Calculations on the reaction CH3CHCHC* → CH2CHCHC* + H* on Ru(0001) with rev-vdW-DF2 (remark: this method missed its lab check) yield an activation barrier from the adsorbed reactant of 0.35 eV.